{"formula": "NaFeO2", "sg": "P3121", "xc": "r2SCAN+U", "E_form [eV/atom]": -1.8, "experiment": "Na2Fe2O4 (phase not stated): formation enthalpy = -1330.5 kJ/mol, or -1.7237 eV/atom (298 K)"}
{"formula": "potassium copper chromium oxide KCuCr2O8", "sg": "C2/m", "xc": "r2SCAN+U", "E_form [eV/atom]": -1.5}
{"formula": "nickel manganese iron oxide NiMnFeO4", "sg": "Imma", "xc": "r2SCAN+rVV10", "E_form [eV/atom]": -1.8}
{"formula": "LiAs5O12", "sg": "P21/m", "xc": "DFT-PBEsol", "E_form [eV/atom]": -1.3}
{"formula": "cesium thallium bismuth antimonide Cs2TlBiSb2", "sg": "R3m", "xc": "r2SCAN+rVV10", "E_form [eV/atom]": -0.4}
{"formula": "radium cadmium arsenide RaCd2As2", "sg": "Pnma", "xc": "HSEsol", "E_form [eV/atom]": -0.7}
{"formula": "lithium magnesium manganese nitride Li2MgMnN2", "sg": "P4/nmm", "xc": "DFT-r2SCAN", "E_form [eV/atom]": -0.6}
{"formula": "BaAl2Se4", "sg": "I422", "xc": "DFT-r2SCAN", "E_form [eV/atom]": -1.5}
{"formula": "KIr4As2", "sg": "Cmmm", "xc": "DFT-r2SCAN", "E_form [eV/atom]": -0.3}
{"formula": "sodium manganese oxide NaMn3O6", "sg": "P1", "xc": "DFT-r2SCAN", "E_form [eV/atom]": -2.0}
{"formula": "TiFe4Co5", "sg": "P4/m", "xc": "DFT-r2SCAN", "E_form [eV/atom]": -0.2}
{"formula": "niobium(IV) bromide", "sg": "C2/m", "xc": "optB86b-vdW", "E_form [eV/atom]": -0.9}
{"formula": "GeH4", "sg": "Immm", "xc": "r2SCAN+D4", "E_form [eV/atom]": 0.4}
{"formula": "UO2I2", "sg": "Cmmm", "xc": "HSE06+D3", "E_form [eV/atom]": -2.0}
{"formula": "lithium magnesium palladium arsenide LiMgPdAs", "sg": "P4/nmm", "case": "spin-unpolarized", "xc": "DFT-r2SCAN", "E_form [eV/atom]": -0.5}
{"formula": "TaNSe", "sg": "P3m1", "xc": "r2SCAN+rVV10", "E_form [eV/atom]": -1.0}